First-principles data

Compound	Space group	Case	Theory	Result
Be3Sn2P4Se	P1	-	r2SCAN	formation energy per atom -0.39 eV per atom
Cd2SbAs	P212121	(100) surface	r2SCAN+rVV10	surface energy γ 0.55 J/m²
In3 Na1 Rb2 Te6	Ibam, #72	gap: own, wavelength: 248, period: 100, width: 30, height: 150	Meep, on r2SCAN+rVV10	wire grid polarizer contrast ratio at 248 nm 41.1 dB; transmittance of the wire-grid polariser at a wavelength of 248 nm 42 %
ordered W0.5Mo0.5O2	I41md, #109	-	r2SCAN+U	formation energy per atom -2.08 eV per atom
Cs6 Mg1 Sn6 Tl6	R-3, #148	-	r2SCAN	volume per atom 41.7 Å³ per atom
Cl6 Fe4 O10 Pb1 Sr6	P4/mmm, #123	-	r2SCAN+U	K0 51 GPa
germanium selenide	C2/m, #12	carriers: electrons	HSE06	smallest principal electron effective mass (HSE06) 0.12 mₑ; HSE06 electron effective mass along the heaviest direction 2.56 mₑ; assured conduction-band density of states effective mass at the HSE06 level 0.42 mₑ; electron complexity factor (HSE06) 3.6; assured electron Fermi-surface complexity factor Nv*K* at the HSE06 level 3.6; smallest HSE06 direct gap between the first and second conduction bands near the band edge 0.49 eV
monoclinic Y2MoO6	-	-	r2SCAN	calculated band gap Eg 2.39 eV
Li2Sr5Ca10Si4S18	R-3m	-	r2SCAN+rVV10	volume per atom 23.2 Å³ per atom
Sc2Ti2O7	C2/m	temperature: 300, grain: 20	Boltzmann equation in PET-MAD, on a structure that the potential relaxed and DFT didn't	direction-averaged κL for 20 nm grains at 300 K from the phonon BTE with an MLIP 3.20 W/(m K)
Ca3 Cu2 P4 Zn2	P-3m1, #164	-	r2SCAN	formation energy per atom -0.93 eV per atom
Al1 F6 O15 W6	R-3, #148	-	r2SCAN, from the optical spectrum	Drude plasma frequency 3.09 eV